We ran r2SCAN+SOC on Y$_{4}$Lu$_{4}$C$_{3}$N [C2/m, no. 12] (remark: doubtful: it includes the strain energy of another functional's geometry) and found that its mixing enthalpy with respect to R$\bar{3}$m Y$_{8}$C$_{3}$N and R$\bar{3}$m Lu$_{8}$C$_{3}$N is 2.811 meV/atom.